Calculated properties

At the r²SCAN shifted to the HSE06 gap level, the lead palladium iridium oxide PbPdIrO₆ (P3̄1c, trigonal) shows a calculated absorption edge offset above E_g of 0.15 eV, a direct absorption onset at α = 10 μm⁻¹ of 1.02 eV, an absorption coefficient at 589 nm from direct transitions of 38 per μm and a photovoltaic efficiency limit of a 0.5 μm film from direct optical transitions of 16.5 %.